DFT results

Within DFT (r2SCAN), the Pd adatom on the Pd-terminated (10-11) surface of Fe<sub>2</sub>P-type Pd<sub>2</sub>Si (ideal cut, lowest-energy termination) (remark: not checked against measurements; the crystal distorts easily, so it may depend on the cell; the path runs obliquely to this direction) is found to have a magnitude of the imaginary mode frequency at the saddle point for the hop along [010] of 0.7 THz.